[PBEsol] orthorhombic intermetallic Ti2TaVMo2 [Imm2], SL with (m, n) = (1, 1): mean nearest-neighbour (NN) distance of vanadium for a coordination number of 16 = 3.047 Å